DFT results

LaYO3 (space group P-3m1) by PBE+rVV10L => calculated band-gap energy 3.55 eV
NiCO3 (space group R-3c), Au substituting for Ni, 1 in 8 by DFT (PBEsol) => total spin moment per cell 1.002 Bohr magnetons, max. atomic spin moment m_s 1.520 Bohr magnetons
CdSbSe3, neutral vacancy on the Sb sublattice in a sheet, 30-atom host supercell by DFT-LDA => work function φ 5.79 eV
AlIn2B3N6 (space group Cm) by DFT (PBEsol) => mixing enthalpy with respect to Cm AlBN2 and Cm InBN2 5.248 meV atom⁻¹
tetragonal HfWO4 (hafnium tungsten oxide) (space group P4/mmm), neutral Cu interstitial, 24-atom simulation cell, with respect to the elemental phases by DFT-LDA (remark: doubtful: it includes the strain energy of another functional's geometry) => energy of formation 3.76 eV
ZnO (zinc oxide), (10-10) film, ~14 Å thick, outermost Zn replaced by Ni by DFT (PBE) => net spin moment 0.20 μB per atom
rhombohedral Ni-Cu compound Ni2Cu3 (space group R-3m) by DFT (PBE) => average DOS within approximately ±0.2 eV of the Fermi level 0.718 states/eV per atom
La2Ni4Zn3Ge3 (space group P6/mmm) by PET-OMat-S (machine-learned potential) => elastic tensor component C44 45.49 GPa, highest Γ-point phonon frequency of the simulation cell 276.6 1/cm
trigonal ordered In0.75Ga0.25As0.5Sb0.5 (space group P3m1) by DFT (PBEsol) (remark: doubtful: it includes the strain energy of another functional's geometry) => formation energy -0.13 eV atom⁻¹
tetragonal Nb-W compound NbW4 (110) surface (space group I4/mmm), film thickness 6.7 Å by DFT (r2SCAN) => mean NN distance 2.690 angstrom, vertical distance between the film's topmost and bottommost nuclei 4.644 angstrom, separation of the closest pair of atoms 2.660 angstrom
hcp Pb (0001) surface (space group P63/mmc), film thickness 11.7 Å by DFT (PBEsol) => average DOS within approximately ±0.2 eV of the Fermi level 0.603 states/eV per atom
WSBr (space group F-43m) by HSE06@PBE => calculated lowest direct band-gap energy E_dir 1.781 eV
orthorhombic ordered W0.75Mo0.25 (010) surface (space group Cmmm), film thickness 4.5 Å by DFT (PBEsol) => surface formation energy 3.32 J/m^2
zinc-blende CdSe (space group F-43m), neutral vacancy on the Cd sublattice, 32-atom host supercell by DFT (PBE) => mean outward NN displacement Δr around the defect -0.163 angstrom, maximum displacement of a host atom from its unrelaxed position 0.163 angstrom
hexagonal HfB2, substitutional C impurity at the B site, 1 in every 16 substituted by DFT (r2SCAN) => energy of substitution 2.22 eV
orthorhombic ordered W0.75Mo0.25O3 (space group Amm2), substitutional Cl impurity at the O site (site 4 of 5), 1 in every 24 substituted by DFT (PBEsol) => cell parameter a 5.268 angstrom, b lattice parameter 10.54 angstrom, average distance from the dopant atom to the nearest neighboring atom 2.292 angstrom